First-principles data

## CO2 [P4_2/mnm], pressure: 8 GPa
rev-vdW-DF2 results
remark: doubtful
harmonic average of the effective mass of holes over crystal directions: 1.852 m0

## Ge3Si3N8 [C2], in the Sn3Si3N8 lattice
TASK results
average electron effective mass: 0.28 m0

## Cu4O3 [I4_1/amd], (110) biaxial strain, ε_∥ = -2.4%, ε_⊥ = 0
DFT-PBEsol results
net magnetic moment μ: 0.12 Bohr magnetons per atom

## BeZn3S4 [P-43m]
PET-MAD-S 1.6 (machine-learned potential) results
polycrystalline P-wave velocity: 5.970 km s⁻¹
polycrystalline transverse sound velocity: 3.336 km s⁻¹
Debye temperature from elastic constants: 420.6 K

## W2Mo2NbCrC6 [Cm], -2.4% isotropic strain within the (001) plane
HISS results
atomic volume: 9.6 Å³/atom

## Al2Au2Sn [P3m1]
MACE-MPA-0 (machine-learned potential) results
remark: without LO-TO splitting
ω_max(Γ): 255 cm-1

## W2Nb3Ni [Pmmm]
hybrid DFT (HSE06) results
calculated band gap E_g: 0.00 eV

## Cs2ThCl6 [Fm-3m]
DFT-PBEsol results
remark: doubtful
harmonic average of the effective mass of holes over crystal directions: 2.493 m0

## Hf2Co2Ag [P4/mbm]
DFT (LDA) results
formation energy: -0.35 eV atom⁻¹

## ScNi2Pt2Au [Imm2], (001) biaxial strain, ε_∥ = +2.4%, ε_⊥ = 0
hybrid DFT (HSE06) results
DOS near E_F (about ±0.2 eV): 0.446 states/eV per atom
elastic strain energy: 21.27 meV per atom
average in-plane normal stress (+ tensile, − compressive): 8.914 GPa

## Ag2AuCu5 [Amm2]
PET-OMat-S (machine-learned potential) results
Hill shear modulus: 32.83 GPa
Young's modulus (Voigt–Reuss–Hill average): 90.52 GPa
ν (Hill average): 0.378
polycrystalline P-wave velocity: 3.953 km s⁻¹
polycrystalline transverse sound velocity: 1.748 km s⁻¹
Debye temperature from elastic constants: 243.1 K

## GaB3N3As [P3m1]
SevenNet-l3i5 (machine-learned potential) results
remark: without LO-TO splitting
ω_max(Γ): 1128 cm-1

## Y2O2Te [I4/mmm], (110) biaxial strain, ε_∥ = +2%, ε_⊥ = 0
DFT-PBEsol results
minimum optical phonon frequency ω_min at the Γ point (imaginary modes negative): 51.34 cm-1
average high-frequency dielectric constant: 7.181
long-wavelength refractive index n_∞ averaged over polarisation directions: 2.680

## BaLi2Ga [R-3m]
r2SCAN+D3(BJ) results
remark: doubtful: it includes the strain energy of another functional's geometry
formation energy: -0.21 eV atom⁻¹

## Mo2As3 [C2/m], +2% [001] uniaxial strain, lateral dimensions fixed
DFT (r2SCAN) results
DOS near E_F (about ±0.2 eV): 0.381 states/eV per atom
elastic strain energy: 5.315 meV per atom
uniaxial stress (tension positive): 4.806 GPa

## Ta2Ti5 [C2/m]
DFT (r2SCAN) results
DOS near E_F (about ±0.2 eV): 1.783 states/eV per atom

## Hf2SnS5Se [P3m1], (0001) biaxial strain, ε_∥ = +3%, ε_⊥ = 0
r2SCANh results
calculated band gap E_g: 1.63 eV

## VMn3 [Pm-3m]
RPA@PBEsol results
remark: doubtful: it includes the strain energy of another functional's geometry
formation energy: 0.09 eV atom⁻¹

## Sn3Si2C3 [Fmm2], on the lattice of Ge3Si2C3
DFT (LDA) results
calculated band gap E_g: 0.00 eV

## MnFe8Ni3 [Pmmm]
hybrid DFT (HSE06) results
remark: doubtful
formation energy: -0.14 eV atom⁻¹

## H4FeO2Br2 [C2/m]
LDA+U results
calculated band gap E_g: 2.31 eV

## Au2ZnGeS4 [Pmn2_1]
hybrid DFT (HSE06) results
calculated band gap E_g: 1.93 eV

## YLuN2 [P-3m1], at 12 GPa
MS1 results
remark: doubtful: the cell isn't fully relaxed
absorption edge at α = 10 μm⁻¹: 1.016 eV
R at 589 nm: 26.50 %
optical constant n at 589 nm: 2.830
absorption index k at 589 nm: 0.856
optical constant n at 193 nm: 2.454
absorption index k at 193 nm: 0.992

## Zn4SSe3 [Pmm2]
hybrid DFT (HSE06) results
average electron effective mass: 0.15 m0